Crystal	Symmetry	System	Theory	Result
H5 K3 Pd1	#127	-	hybrid DFT (HSE06)	calculated widest gap in the density of states around E$_F$ 4.154 eV; calculated occupied-unoccupied gap 4.154 eV
As2 S1 Sc3(001) surface	#71	11.3 Å film	hybrid DFT (HSE06)	calculated band gap E$_g$ 0.00 eV